Computed values

PBE+D3(BJ) gives In2SeS [No. 164] a unit-cell edge length a of 3.946 Å, a lattice constant c of 16.39 Å, a crystallographic density D_x of 5.119 g/cm^3, an average nearest-neighbor distance ⟨d_NN⟩ of 2.592 Å and an average spacing between neighboring layers of 8.196 Å.

HSE06@PBE predicts that BaSrZr2O6 [No. 121] has a calculated minimum direct band gap of 5.340 eV.

DFT (LDA) gives an aluminum diboride(11-20) slab [No. 191] (film thickness 7.5 Å) (remark: doubtful: it includes the strain energy of another functional's geometry) a surface energy γ of 2.49 J/m².

DFT-PBE predicts that the (0001) surface of hexagonal WSi2 [P6422] (6.6 Å film) has a work function of 4.32 eV. Experiment gives WSi2 (I4/mmm) a work function of 4.62 eV.

DFT (LDA) predicts that Na3BSe3 [No. 15] has a CBM effective mass of 1.32 m0.

DFT-PBE gives a PtNiGe2(100) slab [No. 31] (film thickness 5.5 Å) a surface energy γ of 1.21 J/m².

Stillinger-Weber (force field) gives Cd2Zn2TeSe3 [No. 42] a polycrystalline shear modulus in the Voigt-Reuss-Hill approximation of 30.00 GPa, a polycrystalline Young's modulus (Hill) of 77.19 GPa, a max. Γ phonon freq. (computed cell) of 306.4 cm^-1, an excess enthalpy over a mechanical mixture of P-4m2 CdZnTe2 and P-4m2 CdZnSe2 of 11.40 meV per atom, a ν (Hill average) of 0.286 and an aggregate compressional wave velocity V_P of 4.223 km/s.

DFT-r2SCAN predicts that the (001) surface of LiTiO2 [I41/amd] (6.3 Å film) has a density of electronic states g(E) within roughly 0.2 eV on either side of the Fermi level of 0.248 states/eV per atom.

SevenNet-l3i5 (machine-learned potential) predicts that SrCaScRuO6 [No. 146] has an atomic volume of 12.8 Å^3/atom.

AM05 predicts that the (001) surface of PdBiSb [P-1] (12.6 Å film) has a density of electronic states g(E) within roughly 0.2 eV on either side of the Fermi level of 0.496 states/eV per atom.

DFT-PBEsol predicts that a sheet of SnGeSb4Te2Se6 has a ΔE_mix vs. isostructural 2D SnGeSb4Te8 and 2D SnGeSb4Se8 of 21.74 meV per atom.

DFT-PBEsol gives a Ta2TiVC4(010) slab [No. 12] (film thickness 4.6 Å) a work function of 4.12 eV.

PBE+D3(BJ) predicts that a sheet of Ga2SeS [P63mc] (3 layers) has a harmonic mean of the directional hole effective masses of 3.531 m0.

DFT (LDA) predicts that L12 ZrIr3 has a ΔE_f of -0.77 eV atom⁻¹.

DFT-PBE predicts that Ba2ZrPbO6 [No. 123] has a unit-cell edge length a of 4.294 Å, a lattice constant c of 8.550 Å, a crystallographic density D_x of 7.047 g/cm^3, an average nearest-neighbor distance ⟨d_NN⟩ of 2.301 Å and a mean interatomic distance between lead and its 6 nearest neighbouring atoms of 2.163 Å.

DFT-HSE06 predicts that a β-mercury sulfide(110) slab [No. 216] (film thickness 16.6 Å) has a CBM depth below vacuum of 4.99 eV.

RPBE+D3 predicts that a Cu2InAlO4(11-20) slab [No. 166] (film thickness 4.6 Å) (remark: doubtful: it includes the strain energy of another functional's geometry) has a surface energy γ of 1.12 J/m².

DFT (LDA) predicts that a ZnAl3C3(11-20) slab [No. 160] (film thickness 5.1 Å) has a density of electronic states g(E) within roughly 0.2 eV on either side of the Fermi level of 0.167 states/eV per atom.

AM05 gives a CoNiGeSi(010) slab [No. 31] (film thickness 5.3 Å) a density of electronic states g(E) within roughly 0.2 eV on either side of the Fermi level of 1.059 states/eV per atom.

DFT (LDA) gives a neutral vacant oxygen site (VO) (next to 2 Cu) in Sn3CuO4 [No. 99] (32 atoms/cell) a density of electronic states g(E) within roughly 0.4 eV on either side of the Fermi level of 0.179 states/eV per atom.

PBE+D3(BJ) gives a neutral vacant selenium site (VSe) (site 1 of 7) in TiZr3SSe7 [No. 156] (36 atoms/cell) an average nearest-neighbor outward relaxation at the defect site of 0.253 Å and a maximum host-atom displacement of 0.277 Å.

PET-MAD-S 1.6+D3(BJ) (machine-learned potential) predicts that a tetragonal scheelite bismuth vanadate(001) slab (film thickness 8.7 Å) has a surface energy γ of 0.66 J/m².

DFT-PBE predicts that SnGeSi10 [No. 8] (remark: doubtful) has a low-frequency dielectric constant of 14.2.

DFT-PBE predicts that the (001) surface of Ni2Cu3 [C2/m] (8.0 Å film) has a calculated energy band gap of 0.00 eV.

DFT-PBEsol gives Lu2AgLiS4 [Pm] a unit-cell edge length a of 6.487 Å, a length of lattice vector b of 3.858 Å, a lattice constant c of 6.684 Å, a crystallographic density D_x of 5.887 g/cm^3, an average nearest-neighbor distance ⟨d_NN⟩ of 2.472 Å and a mean interatomic distance between lithium and its 4 nearest neighbouring atoms of 2.455 Å.

DFT-r2SCAN gives Na3TlTe3 [No. 221] (remark: doubtful) a density of electronic states g(E) within roughly 0.4 eV on either side of the Fermi level of 0.432 states/eV per atom.

DFT (LDA) gives a wurtzite cadmium sulfide(10-10) slab (film thickness 10.7 Å) a calculated energy band gap of 1.35 eV. When bulk CdS (P63mc) is measured, the band gap is 2.4 eV (295 K).

DFT (LDA) gives Mn substituting for Ga (site 1 of 4) in InGa2N3 [P3m1] (1 in 12) (remark: doubtful: the moment doesn't fit the electron count, so bands are partly filled on this k-mesh) a total spin moment m_s of the cell of 3.875 μB and a largest local magnetic moment (spin contribution) of 3.275 μB.

LAK gives neutral interstitial oxygen (O_{i}) in MgSi2 [No. 166] (Mg-rich limit, 48-atom supercell) (remark: doubtful: it includes the strain energy of another functional's geometry) a formation energy of -4.65 eV.

PET-MAD-S 1.6 (machine-learned potential) predicts that a neutral Os vacancy in B2 TiOs [Pm-3m] (32-atom cell, Os-rich) has a formation energy of 2.45 eV.

DFT-PBE predicts that tantalum incorporated on the titanium sublattice (TaTi) in rocksalt titanium nitride [No. 225] (1 out of 16) has a unit-cell edge length a of 4.260 Å, a mean dopant-site bond length (CN = 6) of 2.149 Å and a ΔV/V (per-atom volumes) of 0.932 %.

DFT (LDA) predicts that an isolated sheet of monoclinic germanium phosphide (1 monolayer) has a harmonic mean of the directional hole effective masses of 1.514 m0.